First-principles data

Within HSE06 ΔSCF, an O atom (bonded to 1 S at 1.61 Å and 2 Ga at 1.96 to 2.05 Å; bonded to the added S; 2.5 Å into the amorphous InGaZnO4 from the interface) at an O vacancy with added S (charge +6; 2.3 Å into the amorphous InGaZnO4 from the interface) in a stack of non-crystalline Al2O3 layer over a non-crystalline InGaZnO4 underlayer (remark: atoms' shifts narrowly missed their lab check; one small model of the interface; includes a wider rearrangement of the stack; an unsure alignment; atoms move off their sites; the passivant doesn't stay bonded at the defect) is found to have an oxygen 1s binding energy minus its average over the interior of the amorphous InGaZnO4 lacking the defect of 3.63 eV.

Within DFT-r2SCAN, P on Te's site next to a vacancy of Cd in zinc-blende CdTe (F-43m) (charge -2, C3v symmetry, atom: the defect's P, with 3 Cd as neighbours) is found to have an ω_E (stiffest axis, all other atoms clamped) of 285 cm^-1, an Einstein wavenumber along the intermediate principal axis (all other atoms fixed) of 284 cm^-1 and a lowest principal Einstein frequency of the atom with the rest of the lattice held fixed of 126 cm^-1.

Ti on Hf's site next to Zr on Hf's site in monoclinic HfO2 (P21/c) (charge +1, spin 1/2, about C1 symmetry, nucleus: O with 1 Ti at 2.06 Å, 1 Zr at 2.24 Å and 1 Hf at 2.27 Å, with the most spin) was studied in r²SCAN on HSE06 geometries (remark: in a test radical the isotropic part was over 25% off the all-electron value), where its ¹⁷O isotropic hyperfine coupling constant equals -83.5 MHz and its ¹⁷O anisotropic hfi parameter (A∥ − a)/2 equals -104 MHz.

Within transition-state theory with Eckart tunneling on PW6B95-D3(BJ)//ωB97X-D3(BJ), the gas-phase abstraction Cu(Me-amd) + NH2 → Cu(CH3NC(CH2)NCH3) + NH3 (Me-amd: N,N'-dimethylacetamidinate) (remark: not checked against measurements; overstated, as the saddle lies below the reactants; the pair may be trapped as a complex) is found to have a decadic logarithm of the reaction rate constant in cm³ per molecule per second at 100 °C in the high-pressure limit of -13.6, a decadic logarithm of the reaction rate constant in cm³ per molecule per second at 200 °C in the high-pressure limit of -13.9, a decadic logarithm of the reaction rate constant in cm³ per molecule per second at 300 °C in the high-pressure limit of -14.0 and a decadic logarithm of the reaction rate constant in cm³ per molecule per second at 400 °C in the high-pressure limit of -14.1.

Within DFT-r2SCAN, Be on Ga's site next to a vacancy of N in wurtzite GaN (P63mc) (net spin 0 μB at charge +2 and 1 μB at charge +1) (remark: one charge is never the lowest (negative U); this method missed its lab check) is found to have a transition level ε(2+/+) measured from the VBM of 0.52 eV and a transition level ε(2+/+) measured down from the CBM of 1.85 eV.

La/W co-substituted Pca2₁ Hf0.5Zr0.5O2 (La on 6.25% of cation sites, W on 3.12% of cation sites) (zero stress, single Zr15Hf14La2WO64 SQS, single domain, axis 1 ∥ long axis, axis 3 ∥ P (fluorite reference)) was studied in r²SCAN+rVV10 (remark: not checked against measurements), where its piezoelectric tensor component e33 equals -1.75 C/m2, its piezoelectric tensor component e31 equals -2.12 C/m2, its piezoelectric tensor component e32 equals -1.74 C/m2, its piezoelectric tensor component e15 equals -0.29 C/m2 and its piezoelectric tensor component e24 equals 0.66 C/m2.

Within r²SCAN on HSE06 geometries, a C dopant on a B site adjacent to a Si dopant on a B site in BN (boron nitride) (F-43m) (charge +1, spin 1/2, about Cs symmetry, nucleus: B with 4 N at 1.55 to 1.60 Å, 2.57 Å from the atom with the most spin, mean of 2 alike) (remark: this charge is never the stable one; in a test radical the isotropic part was over 25% off the all-electron value) is found to have a ¹¹B isotropic HFCC of 5.99 MHz and an axial part b of the boron-11 hyperfine tensor (where A∥ = a + 2b) of 1.25 MHz.

Within LAK on r²SCAN geometries, a Ga atom (bonded to 4 O at 1.81 to 1.88 Å) in amorphous oxide of In and Ga in the atomic ratio 1:2 (quenched, defect-free, sample ID 6) (remark: such values missed their lab check; a learned potential made the glass) is found to have a quadrupole interaction constant C_Q of the ⁷¹Ga nucleus of 25.1 MHz.

interstitial H near the HfO2/Ge(001) interface (0.5 Å into the Ge from interface 2, the lower (001) face of Ge against HfO2, bonded to 1 O at charge +1, bonded to 1 O at charge -1, Fermi level at the VBM of Ge, against H2 molecules) was studied in DFT-r2SCAN (remark: one site in one model; the H stays a proton, with its electrons on the stack's own atoms; its depth differs with its charge; not checked against measurements), where its formation energy for a defect charge of -1 equals -0.04 eV.

Within LC-ωPBE-D3(BJ)/SMD//B3LYP-D4, the breaking by HF2⁻, in water, of the Ge-Ge bond of a corner Ge(OH)-Ge on a ten-atom germanium cage capped with H (a (111)-face cluster model of germanium) (microsolvated by 3 extra waters, 1 mol/L etchant, associative route) (remark: this method missed its lab check; in ωB97M-V/SMD it lies below a neighboring minimum, so is no barrier from that side) is found to have a G_rel of the 3rd TS (2 H transfers, T = 25 °C, separated reactants as reference) of 149.9 kJ mol⁻¹ and a fourth transition-state free energy with respect to infinitely separated reactants (hydrogen transfer, 25 °C) of 142.2 kJ mol⁻¹.

Within ωB97M-V with measured sublimation enthalpies, the reaction Mo((CH3)3CN)2Cl2(g) + 1/2 Si2H6(g) → Mo(s) + 2 CH3C(CH2)CH3(g) + SiCl2(g) + 5/2 H2(g) + N2(g) (remark: this method missed its lab check) is found to have an enthalpy of reaction at 298 K of 0.56 eV.

The reaction O-Mn(EtCp)* + HCOOH → O-Mn(O2CH)* + EtCpH (co-reactant's ligand exchange; following O-H* + Mn(EtCp)2 → O-Mn(EtCp)* + EtCpH; the grafted Mn is bonded to one O and one OH of the surface) on α-cristobalite SiO2(101) with 4.9 single silanols per nm² (1.63 nm² cell) was studied in r²SCAN+rVV10 (remark: not checked against measurements), where its reactant adsorption energy (negative if bound) equals -1.06 eV, its energy change on going from the separated reactants to the separated products equals -0.42 eV, its ΔE_rxn from the separated reactants to the adsorbed products, prior to desorption equals -1.36 eV and its desorption energy of the volatile product equals 0.93 eV.

Within harmonic transition-state theory on RPBE//rev-vdW-DF2, the reaction Ir(MeCp)(chd)* + O* → Ir(MeCp)* + cyclo[CH(O)CHCH2CH2CHCH]* on Ir(111) precovered with 5.0 O per nm² (1.61 nm² cell, chd: 1,3-cyclohexadiene) (remark: the path may rise further; only an estimate, as no saddle converged; may be too fast, as any rise to the separated fragments isn't counted) is found to have a common logarithm of the rate constant of the forward reaction in s⁻¹ per site, at 200 °C and unit coverages of 9.4, a common logarithm of the rate constant of the forward reaction in s⁻¹ per site, at 300 °C and unit coverages of 10.1 and a common logarithm of the rate constant of the forward reaction in s⁻¹ per site, at 400 °C and unit coverages of 10.5.

Within DFT-HSE06, a Re dopant on a Bi site in paraguanajuatite (bismuth selenide) (remark: this charge state isn't settled) is found to have a Re–Se nearest-neighbour bond length for charge +1 of 2.55 angstrom and an off-center displacement of Re (charge state +1) of 0.28 angstrom.

the gas-phase dissociative electron attachment e⁻ + P(SiMe3)Cl2 → P(SiMe3)Cl + Cl⁻ was studied in ωB97M-V//ωB97X-D3(BJ) (remark: not checked against measurements), where its E_th (thermochemical, 0 K) equals -0.14 eV.

Within r²SCAN+rVV10, the zinc blende polymorph of ZnO with an anion-site Se fraction of 2.08% (fully relaxed Zn48O47Se supercell) (remark: not checked against measurements) is found to have an a lattice parameter of 4.559 angstrom.

Within harmonic transition-state theory on rev-vdW-DF2, the elementary step CH3OH* → CH2OH* + H* on EtCp-covered Rh(211) (1.7 EtCp nm⁻²) (in-plane cell area 1.78 nm²) (remark: this method missed its lab check on clean surfaces' barriers; any barrier to entering the layer is left out) is found to have a log10 of the reactive sticking coefficient at 300 °C, neglecting site blocking by the layer of -1.5.

a polar orthorhombic Hf0.5Zr0.5O2(111) thin film (space group Pca2_1) with iridium (111) top and bottom electrodes shorted together (6 cation planes thick, ordered alloy, fcc Ir strained to fit the film, abrupt single-domain model, polarization counted from cubic fluorite, with 1/2 O removed and 1/2 F added for each outermost cation at its top interface, at the top electrode) was studied in PBEsol on r²SCAN+rVV10 geometries (remark: the same calculation in r2SCAN+rVV10 missed its lab check; includes any change in the interface's bonding), where its n-type SBH difference between polarization states (away from minus toward the electrode) equals -0.21 eV.

Within LAK on r²SCAN geometries, an O atom (bonded to 1 Ga and 2 Zn; to 1 Ga and 3 Zn without the defect; 3.69 Å from the defect) at interstitial H (charge -1; as a hydroxyl; nearest metals Ga at 2.3 Å, Zn at 2.6 Å, Zn at 2.7 Å, Ga at 2.7 Å and Ga at 3.4 Å) in amorphous oxide of Ga and Zn in the atomic ratio 1:5 (remark: such values missed their lab check; a learned potential made the glass; metals trap two of the electrons, and in HSE06 such forms are almost never as stable as charge +1) is found to have a ¹⁷O quadrupolar coupling constant C_Q of 3.91 MHz.

Within PBEsol on HSE06 geometries, a Ga dopant on a Zr site adjacent to a Ga dopant on a Zr site in monoclinic zirconia (charge -1, spin 1/2, about C1 symmetry, nucleus: O with 1 Ga at 1.98 Å and 1 Zr at 2.20 Å, with the most spin) (remark: this charge is never the stable one) is found to have a ¹⁷O isotropic hyperfine coupling constant of -28.7 MHz, a ¹⁷O anisotropic hfi parameter (A∥ − a)/2 of -93.5 MHz, a nuclear quadrupole coupling constant of ¹⁷O of -9.70 MHz and an atomic spin population (Voronoi partitioning) of 0.631 electrons.

Within r²SCAN+rVV10, pyridine adsorbed on chlorinated α-Al2O3(0001), with 5.1 terminal Cl and 5.1 bridging OH per nm² (coverage 0.73 per nm², reacted: C5H6N (with H from the surface, unbound)) (remark: not checked against measurements; other products may be lower) is found to have a reactive adsorption energy relative to the gas-phase molecule (negative = exothermic) of -1.80 eV.

Ge-doped cubic BN (F-43m) with 6.25% of the B sites substituted (5.3×10²¹ cm⁻³) (periodically repeated neutral dopants, lattice constants fixed at the undoped r2SCAN values, no SOC) was studied in LAK on r²SCAN geometries (remark: not checked against measurements), where its change in VBM energy due to doping, with the host atom cores as reference equals -0.135 eV, its VBM spectral weight equals 96 %, its Ge-projected weight of the valence-band edge equals 1.9 %, its doping-induced conduction band edge shift (aligned at the host cores) equals -0.498 eV, its remaining spectral weight at the bottom of the conduction band equals 97 % and its fraction of the conduction band edge state on germanium equals 16 %.

Within PBEsol ΔSCF on r²SCAN+rVV10 geometries, an Al atom (in AlCl2; bonded to 2 Cl, and to 3 Co of the surface) of the adsorbed product of the step AlCl3 → AlCl2* + Cl* on adsorbate-free Co (0001) facet (coverage 1.19 × 10¹⁴ cm⁻²) (remark: not checked against measurements; the product may have lower forms) is found to have a shift in Al 2p3/2 core ionisation energy (binding energy plus adsorbate-free surface work function) relative to aluminum attached to 3 Cl in AlCl3 gas of -3.89 eV.

An O atom (bonded to 1 In and 2 Ga at 1.88 to 2.08 Å) in amorphous mixed oxide of indium, gallium and zinc in the atomic proportions 1:4:1 (quenched, defect-free, sample ID 7) was studied in r²SCAN with semicore states (remark: such values missed their lab check; a learned potential made the glass), where its ¹⁷O quadrupolar coupling constant C_Q equals 4.63 MHz.

Within DFT-r2SCAN, Ta on Pt's site at the top of the slip by 1/6[11-2] on (111) in Pt (Fm-3m) is found to have a Q_Bader(Ta), site nearest the fault plane of 1.92 e, a distance between tantalum and its closest atom, for Ta on the site nearest the fault plane of 2.73 angstrom, a tantalum Bader net charge away from the fault (bulk-like site) of 1.92 e, a shortest interatomic distance to Ta at a site far from the fault of 2.746 angstrom and a ΔV_rel at a site remote from the fault plane of 1.5 Å^3.

Within PBEsol on r²SCAN geometries, an Ag dopant on a C site in Mo2C (dimolybdenum carbide) (Pbcn) (element-rich limits at μ_i = μ_i(pure element) or where a vacancy formation energy reaches zero, other compounds neglected) (remark: not checked against measurements) is found to have an Ag impurity formation energy in the Mo-rich limit, referenced to bulk Ag of 6.84 eV and an Ag impurity formation energy in the C-rich limit, referenced to bulk Ag of 7.45 eV.

Within LC-ωPBE-D3(BJ)/SMD//B3LYP-D4, wet-etch cleavage of the Si-C bond of SiF3-CH2OH by HF in water (cluster stand-in for an as-deposited or plasma-exposed low-k film) (microsolvated by 3 extra waters, 1 mol/L etchant, associative route) (remark: this method missed its lab check) is found to have a free energy of activation ΔG_act (25 °C, max. rise from reactants or any prior minimum) of 125.8 kJ mol⁻¹ and a log10 of the Eyring rate constant per bond (s⁻¹) at 25 °C and 1 M etchant of -9.2.

An ordered monolayer of the carboxylic acid C7H6O2 (R-COOH → RCOO* + H*, R = phenyl, H* on a surface anion) on clean wurtzite ZnO(10-10) (2.98 molecules/nm², 1 per cell) was studied in optB88-vdW on rev-vdW-DF2 geometries (remark: not checked against measurements), where its grafting energy per molecule from the vapour onto the ungrafted surface (favourable when negative) equals -2.90 eV.

Within HISS, a threefold-coordinated Si with two O and one Si neighbours and an unpaired dangling bond, near the SiO2/Si(111) interface (1.4 Å into the amorphous SiO2 from interface 1, total charge +1, reaction: Si-H + H in a bond of the channel → bare Si + H2) (remark: one path at one site in one model; the reactants have a lower arrangement; the same calculation in HSE06 missed its lab check) is found to have an energy of the reaction's starting structure, taking an isolated uncharged dangling bond plus free H2 plus a hole at the silicon valence-band top as zero of -1.16 eV.

Cleavage through a sheet of Re on Mo sites in the (001) plane of MoSi2 (I4/mmm) (C11b structure, 2.44 Re per nm² or 1 per 4 primitive cells of the plane, neutral cell, cut between atomic planes 1.33 Å apart, with Si outermost on both sides) was studied in DFT-r2SCAN (remark: not checked against measurements), where its change in work of separation per Re solute atom vs. the undoped crystal, without surface relaxation equals -0.17 eV, its critical cleavage stress σ_c for rigid separation equals 36.1 GPa and its relative change in maximum cleavage stress compared with the pristine crystal equals 2.2 %.

Within TASK on r²SCAN+rVV10 geometries, 2H-MoSe2 (P63/mmc) with P on 1.56% of the Se sites (5.0×10²⁰ cm⁻³) (bulk layered crystal, periodic array of neutral dopants, at the undoped r2SCAN+rVV10 lattice, no spin-orbit coupling) (remark: not checked against measurements) is found to have a variation with doping of E_c − E_CBM for the valley at 0.25 of the way from K to H of -0.013 eV.

Within LC-ωPBE-D3(BJ)/SMD//B3LYP-D4, the aqueous cleavage of the Si-O bond of Si(OH)F2-OSiH3 (a cluster model of SiO2) by H3PO4 (6 further explicit waters, etchant at 1 mol/L, associative path) (remark: this method missed its lab check) is found to have a Gibbs free energy of the reactant complex relative to the separated reactants at 25 °C of 14.4 kJ mol⁻¹, a ΔG_TS1 relative to the sum of the isolated reactants (Si–O bond making, T = 25 °C) of 30.1 kJ mol⁻¹, a free-energy difference at 25 °C (first intermediate, an adduct, minus separated reactants) of 22.1 kJ mol⁻¹, a Gibbs free energy change from the separated reactants to the second intermediate, an adduct, at 25 °C of 51.4 kJ mol⁻¹ and a ΔG(separated reactants → product complex) at 25 °C of 34.8 kJ mol⁻¹.